Calculated properties

Q: What does PBEsol on HSE06 geometries give for V_Zn in wurtzite ZnO (P63mc) (charge -1, spin 1/2, about Cs symmetry, nucleus: Zn with 4 O at 1.94 to 2.00 Å, 2.0 Å from the atom with the most spin, mean of 2 alike)?
A: The ⁶⁷Zn quadrupolar coupling constant C_Q is 12.1 MHz and the site spin magnetisation (Voronoi-cell integration) is 0.011 electrons.

Task: estimate the hybrid DFT (HSE06) result for an O vacancy near the interface of orthorhombic Hf0.5Zr0.5O2(100) on amorphous SiO2 (4.5 Å into the orthorhombic Hf0.5Zr0.5O2 from interface 1, at a site bonded to 2 Hf + 1 Zr) (remark: one site in one model).
Answer: net spin moment, q = +1 1 Bohr magnetons, smallest Zr-Hf spacing across the vacancy for defect charge +1 3.68 angstrom and maximum on-site spin moment from Hirshfeld partitioning, on Zr, charge state +1 0.30 Bohr magnetons

Q: What does r2SCAN-D4//rev-vdW-DF2 give for solid Ga(C7H9N)Cl2H (C7H9N has SMILES Cc1cncc(C)c1) (molecular crystal, space group P21/c, 4 formula units per primitive cell) (remark: the same calculation in rev-vdW-DF2 missed its lab check on differences between like compounds; melting and decomposition are ignored; this method overstates metal-organics' vapor pressures, on average over tenfold)?
A: The vapour pressure at 25 °C expressed as log₁₀(p/Pa) is -2.6, the vapour pressure at 100 °C expressed as log₁₀(p/Pa) is 1.2, the vapour pressure at 150 °C expressed as log₁₀(p/Pa) is 3.0, the vapour pressure at 200 °C expressed as log₁₀(p/Pa) is 4.4 and the sublimation point at 1 Torr is 397 K.

Q: What does r2SCAN+rVV10 give for r-TiO2 (rutile phase) ((111) film clamped to the lattice of WO2, space group C2/c) (remark: not checked against measurements)?
A: The normalised weight w_O at the valence band edge is 0.96, the CBM Ti fraction is 0.94 and the CBM O fraction is 0.06.

Task: estimate the r2SCAN+rVV10 result for (cyclopentadienyl)tris(dimethylamido)hafnium adsorbed on a full inhibitor layer of acetylacetone (enol) (bound by Hacac + OH* → C5H7O2* + H2O; 3.3 per nm²), less one molecule per cell, on amorphous HfO2 surface with an OH density of 6.7 nm⁻² (1.19 nm² cell) (remark: not checked against measurements; one patch of a glass that a learned potential made).
Answer: molecular adsorption energy (negative if bound) -0.74 eV

Q: What does DFT (r2SCAN) give for a nearest-neighbor Al_Si–H_i pair in sinoite (Si2N2O) (charge 0, C1 symmetry, local vibrational mode: the 2nd highest of 2, mostly of atoms other than the defect's H, in a phonon gap) (remark: its lab check passed, but had no case like this; may lie within the host's longitudinal optical band)?
A: The Δω_harm (¹⁴N → ¹⁵N at an N site 1.03 Å from the defect H) is -15.9 1/cm.

Task: estimate the DFT (PBEsol) result for Ruddlesden-Popper-type Sr3Ti2O7 with calcium substituting for 4 of the strontium atoms in 2 formula units (lowest arrangement found, stress-free, space group Cmc21, the ideal Ruddlesden-Popper cell's axes a ≤ b) (remark: the same calculation in r2SCAN+rVV10 missed its lab check; the cell is polar, so this may be a frozen ferroelectric's response).
Answer: soft-mode frequency along the a axis 119 1/cm, soft phonon frequency for polarization along b 119 1/cm, polar soft-mode frequency ω_SM along c 198 1/cm, relative weight of the soft mode in the phonon part of the permittivity (E ∥ a) 0.25, soft-mode share of the b-axis lattice permittivity 0.25 and relative contribution of the soft mode to the lattice dielectric constant along c 0.30

Q: What does LAK on r2SCAN geometries give for an In atom (neighbours O at 2.00, 2.03, 2.09 and 2.12 Å; nearest metal In at 3.16 Å; 2.61 Å from the defect) at an O vacancy (charge +2; the missing O was bonded to 3 In and 1 Zn; nearest metals In at 2.4 Å, Zn at 2.5 Å, In at 2.6 Å, In at 2.6 Å and In at 3.4 Å) in amorphous 2:1:1 indium-gallium-zinc oxide (remark: such values missed their lab check, which had only other elements; a learned potential made the glass)?
A: The C_Q(¹¹⁵In) is 457 MHz and the quadrupolar asymmetry parameter η_Q is 0.48.

Task: estimate the r2SCAN-D4//ωB97X-D3(BJ) result for gaseous nPrCOOH (name: butyric acid) (remark: not checked against measurements).
Answer: adiabatic ionisation potential (AIP) for forming the rearranged cation 9.08 eV

Q: What does hybrid DFT (HSE06) give for Cl_Si in B20 RuSi (remark: a further charge may be stable; this method missed its lab check)?
A: The highest stable defect charge state is 1 e and the lower end of the stable charge-state range is 0.00 e.

Task: estimate the r2SCAN+rVV10//rev-vdW-DF2 result for Ir(C2H4)Cp adsorbed on Si-terminated IrSi(011) (axes b < a < c) (remark: the same calculation in rev-vdW-DF2 missed its lab check).
Answer: formation energy with Ir(s), CH4(g) and H2(g) as reference states 7.41 eV

Q: What does hybrid DFT (HSE06) give for a nearest-neighbor V_Ge–V_Si pair in zinc blende Si0.5Ge0.5 (an ordered alloy, charge -1, spin 1/2, about C1 symmetry, nucleus: Ge with 3 Si at 2.39 to 2.41 Å, with the most spin) (remark: the ground state is unsure; sensitive to the k-mesh)?
A: The site spin magnetisation (Voronoi-cell integration) is 0.373 electrons, the spin-up minus spin-down s occupation in the atom's PAW sphere is 0.041 electrons, the site-projected net spin of p character (PAW sphere) is 0.167 electrons and the N_d↑ − N_d↓ in the atom's PAW sphere is -0.001 electrons.

Task: estimate the RPBE on r2SCAN+rVV10 geometries result for a short-circuited WN(0001)/ZrO2(001)/WN(0001) capacitor with a polar Pca2_1 film and N-terminated electrodes (8 cation planes thick, NiAs-type WN strained to fit the film, abrupt single-domain model, polarization counted from cubic fluorite) (remark: the same calculation in HSE06 missed its lab check; the electrode is strained by up to 6.8%; an electrode reconstructed).
Answer: Φ_n (P pointing away from the interface) 1.10 eV, n-type Schottky barrier with polarisation pointing towards the interface 2.67 eV, p-type Schottky barrier with polarisation pointing away from the interface 2.88 eV and p-type Schottky barrier with polarisation pointing towards the interface 1.31 eV

Q: What does DFT (r2SCAN) give for an In atom (bonded to 6 O at 2.09 to 2.25 Å) (the higher in coupling of 2 such) in amorphous 4:2:3 indium-gallium-zinc oxide (defect-free, quenched sample 2) (remark: such values missed their lab check, which had only other elements; a learned potential made the glass; the sign means little, as η is near 1)?
A: The C_Q(¹¹⁵In) is 199 MHz and the quadrupolar asymmetry parameter η_Q is 0.95.

Q: What does r2SCAN on an unrelaxed geometry taken from a crystal give for gaseous Mo(C5H4tBu)2(Se2) (from the crystal with space group P21/c, 4 formula units per primitive cell)?
A: The energy of the S = 1 state relative to the S = 0 state is 154 kJ/mol.

Q: What does PBEsol on HSE06 geometries give for the model's 3 O atoms bonded to two Zn, one Al and one Ga in the amorphous InGaZn4O7 in a stack of Al2O3 on InGaZn4O7 (both amorphous) (remark: atoms' shifts narrowly missed their lab check; one small model of the interface)?
A: The average O 1s binding-energy shift in the initial-state approximation, referenced to the mean of the oxygen atoms inside the amorphous InGaZn4O7 is 0.04 eV, the minimum O 1s binding-energy shift in the initial-state approximation, referenced to the mean line inside the amorphous InGaZn4O7 layer is -0.75 eV and the maximum initial-state O 1s binding energy minus the corresponding average inside the amorphous InGaZn4O7 is 0.57 eV.

Task: estimate the DFT (r2SCAN) result for an O atom (neighbours Zn at 1.96 Å (which has 4 O), In at 2.14 Å (5 O), In at 2.20 Å (5 O), In at 2.30 Å (4 O); 4.06 Å from the defect) at an O vacancy (charge +1; the missing O was bonded to 3 In; nearest metals In at 2.3 Å, In at 2.4 Å, In at 2.8 Å, In at 3.0 Å and In at 3.2 Å) in amorphous In-Zn oxide (In:Zn = 5:1) (remark: a learned potential made the glass; it may ionize in a larger cell; this form is never the stable one in HSE06).
Answer: s-like net spin within the atom's PAW radius 0.007 electrons and spin-up minus spin-down p occupancy of the atom's PAW sphere 0.036 electrons

Q: What does r2SCAN+rVV10 give for Al,Ga-codoped polar orthorhombic (Pca2_1) ZrO2 with Al on 3.12% and Ga on 3.12% of the cation sites and compensating vacancies on 1.56% of the O sites (stress-free, one quasi-random Zr30AlGaO63 cell)?
A: The average effective coordination number of O is 3.3 and the average length of bonds to O is 2.122 angstrom.

Q: What does rev-vdW-DF2 give for the band of the O-H stretch of weakly hydrogen-bonded OH bonded to Si (2 modes per cell) at the reacting site before the step O-H* + O-HfCl3* → (O)2HfCl2* + HCl (earlier: HfCl4 binds at O-H and loses Cl as HCl) on a-SiO2 (4.1 OH/nm²) (1.5 nm² cell) (remark: such values missed their lab check in r2SCAN+rVV10; one small patch, and a learned potential made the glass)?
A: The intensity-weighted mean harmonic frequency is 3594 1/cm.

Task: estimate the scalar-relativistic r2SCAN result for a pair of neutral Fe and Pt atoms in vacuum (lowest electronic state found).
Answer: splitting between the two lowest-energy electron configurations found (R = 0.9 Å) 0.74 eV, splitting between the two lowest-energy electron configurations found (R = 1 Å) 0.44 eV, splitting between the two lowest-energy electron configurations found (R = 1.1 Å) 0.08 eV, splitting between the two lowest-energy electron configurations found (R = 1.2 Å) 0.26 eV, splitting between the two lowest-energy electron configurations found (R = 1.3 Å) 0.37 eV and splitting between the two lowest-energy electron configurations found (R = 1.4 Å) 0.40 eV

Q: What does r2SCAN+rVV10 give for single iron adatom on an unsupported perfect monolayer of h-BN (remark: not checked against measurements; assumes that the spin changes freely)?
A: The energy barrier for passing through the monolayer from the landing site is 5.28 eV.

Task: estimate the r2SCAN with semicore states result for a Ga atom (bonded to 4 O at 1.77 to 1.87 Å) in amorphous Ga-Zn oxide (Ga:Zn = 5:1) (defect-free, quenched sample 1) (remark: such values missed their lab check; a learned potential made the glass).
Answer: ⁷¹Ga quadrupolar coupling constant C_Q -20.4 MHz

Q: What does transition-state theory on optB88-vdW//r2SCAN+rVV10 give for the reaction MoOCl4 → MoOCl3* + Cl* at a full inhibitor layer of ethanol (bound by EtOH → C2H5O* + ½ H2; 6.7 per nm²) on bare TiN(100) (1.78 nm² cell, gas at 10 Pa) (remark: not checked against measurements; a product has no bond to the surface, and might desorb; each molecule is taken to wait as the bound ion; with estimated vibrations)?
A: The log10 of the back-reaction rate constant in s⁻¹ at 400 °C is 7.8.

Task: estimate the a collision-limit estimate on ωB97M-V//PBE0-D3(BJ) result for the gas-phase reaction ReCl5 → ReCl4 + Cl (remark: not checked against measurements; a ground state's spin is unsure).
Answer: log₁₀ of the upper-bound high-pressure-limit rate coefficient in s⁻¹ at 200 °C -10.0, log₁₀ of the upper-bound high-pressure-limit rate coefficient in s⁻¹ at 300 °C -5.3 and log₁₀ of the upper-bound high-pressure-limit rate coefficient in s⁻¹ at 400 °C -2.0